Q: What does rev-vdW-DF2 give for Co(tmeda)Cl2 adsorbed on Co(0001) (tmeda: tetramethylethylenediamine) (remark: a bond is so stretched that an adsorbate may be little more than its pieces; some starts fell apart, so it may be short-lived)?
A: The shortest bond from adsorbate Co to surface Co is 2.33 Å, the shortest bond from adsorbate Cl to surface Co is 2.33 Å, the longest Co-N bond length within the adsorbate is 2.20 Å, the C-N bond length within the adsorbate is 1.48 Å and the C-C bond length within the adsorbate is 1.52 Å.